DFT results

* triclinic C9H12CuN2O7 (P-1): r2SCAN+rVV10 2p-projected electron count per N site in the occupied bands 3.8, barycentre of the filled part of the N 2p band referenced to the valence band edge E_v -5.51 eV, 1s-projected electron count per H site in the occupied bands 0.5, barycentre of the filled part of the H 1s band referenced to the valence band edge E_v -6.55 eV, 3d-projected electron count per Cu site in the occupied bands 9.2, barycentre of the filled part of the Cu 3d band referenced to the valence band edge E_v -1.86 eV
* trigonal NiLiCs2I6 (P-3m1): r2SCAN+U+rVV10 5p-projected electron count per Cs site in the occupied bands 6.0, barycentre of the filled part of the Cs 5p band referenced to the Fermi energy -7.46 eV, 3d-projected electron count per Ni site in the occupied bands 8.5, barycentre of the filled part of the Ni 3d band referenced to the Fermi energy -3.68 eV, 5p-projected electron count per I site in the occupied bands 5.5, barycentre of the filled part of the I 5p band referenced to the Fermi energy -1.45 eV
* CaLaMgGa (F-43m): r2SCAN 5d-projected electron count per La site in the occupied bands 2.7, barycentre of the filled part of the La 5d band referenced to the Fermi energy -1.64 eV, 4f-projected electron count per La site in the occupied bands 0.1, barycentre of the filled part of the La 4f band referenced to the Fermi energy -0.83 eV, 4s-projected electron count per Ga site in the occupied bands 1.4, barycentre of the filled part of the Ga 4s band referenced to the Fermi energy -5.92 eV
* Zr2AsTe (P63/mmc): r2SCAN 4d-projected electron count per Zr site in the occupied bands 3.2, barycentre of the filled part of the Zr 4d band referenced to the Fermi energy -3.03 eV, 4s-projected electron count per As site in the occupied bands 1.5, barycentre of the filled part of the As 4s band referenced to the Fermi energy -12.23 eV, 4p-projected electron count per As site in the occupied bands 3.7, barycentre of the filled part of the As 4p band referenced to the Fermi energy -4.34 eV